Computed values

(110)-oriented Ba1 O3 Ti1 surface in P4mm, tetragonal perovskite structure, 16.8 Å slab, relaxed in the 1×1 cell, a cut that shares one atomic plane's atoms between the two sides, with O outermost on both sides, for the outermost O atom; r2SCAN (remark: in r2SCAN the structure is unstable, or nearly so, even before it's strained; may depend on the slab's thickness); z − z_bulk (z along the outward surface normal) -0.25 angstrom; lateral displacement relative to the bulk-terminated position 0.06 angstrom; q_Bader -1.17 e; nearest O–Ti separation 1.746 angstrom
Ir in Fm-3m, kink in the A-type step on the (111) surface, stepped and kinked (9 7 13) surface, not reconstructed, inter-kink distance = 6.8 Å, terrace width = 9.1 Å, at the Ir site coordinated by 6 atoms within 3.25 Å; PBEsol; outward displacement from the bulk position normal to the vicinal surface -0.16 angstrom; mean signed deviation of bond lengths from their bulk values -3.4 %; εd − EF (occupied states only) -2.78 eV